We ran r2SCAN on the (001) surface of SrNb4O6 [P4/mmm] (ending in Sr over O) and found that its electron work function is 0.93 eV.